Calculated properties

We ran the study of adsorption in BEEF-vdW (on RPBE's structures) on the (102) surface plane of Ru3Si [P4/mmm] (slab: large) and found that its spread of the adsorption energy of H2O over BEEF-vdW's ensemble is 0.17 eV, its spread of the adsorption energy of NH3 over BEEF-vdW's ensemble is 0.17 eV and its spread of the adsorption energy of H2O less that of NH3 over BEEF-vdW's ensemble is 0.05 eV.